α-AlF3(01-12) (CN = 5 site), reaction Al(Me2amd)2* + F* → Al vacancy + AlF(Me2amd)2(g) (Me2amd = N,N'-dimethylacetamidinate) at a top Al atom (originally bonded to 5 F), 1.92 nm² supercell
functional: r²SCAN+rVV10
remark: not checked against measurements; a state may be metastable
E_des(etch product): 4.90 eV

chlorinated monoclinic HfO2(-111) surface at a Cl coverage of 9.2 nm⁻², reaction Hf* + 4 Cl* → Hf vacancy + HfCl4(g) at a top Hf atom (originally bonded to 4 O and 3 Cl), 1.31 nm² supercell
functional: RPBE//r²SCAN+rVV10
remark: not checked against measurements; includes the strain of a crowded layer; may include a rearrangement of the surface
E_des(etch product): -2.44 eV

fluorinated β-Ga2O3(010) with 11.6 F/nm², reaction Ga(C2H5)2* + F* → Ga vacancy + GaF(C2H5)2(g) at a top Ga atom (originally bonded to 3 F and 2 O), 1.37 nm² supercell
functional: rev-vdW-DF2//r²SCAN+rVV10
remark: not checked against measurements; a state may be metastable; the surface is metastable, as it has a lower form
E_des(etch product): 2.96 eV

(10-10) surface of fluorinated wurtzite-type ZnO, 11.9 F atoms/nm², reaction Zn(PEt3)2* + 2 F* → Zn vacancy + ZnF2(PEt3)2(g) at a top Zn atom (originally bonded to 4 F and 1 O), 1.34 nm² supercell
functional: ωB97M-V//r²SCAN+rVV10
remark: not checked against measurements; a state may be metastable; crowded by its periodic images; the surface is metastable, as it has a lower form
E_des(etch product): 3.85 eV

amorphous Al2O3 (7.2 F nm⁻²), reaction Al(CH3)* + 2 F* → Al vacancy + AlF2(CH3)(g) at a top Al atom (originally bonded to 2 O and 2 F), 1.11 nm² supercell
functional: ωB97M-V//r²SCAN+rVV10
remark: not checked against measurements; one patch of a glass that a learned potential made; the surface is metastable, as it has a lower form
E_des(etch product): 3.03 eV